Computed values

We ran r²SCAN on CuO4Ru (P21/c, no. 14) and found that its theoretical energy gap is 0.00 eV. We ran HSE on Mg6S5Se (C2/m, no. 12) and found that its theoretical energy gap is 3.53 eV.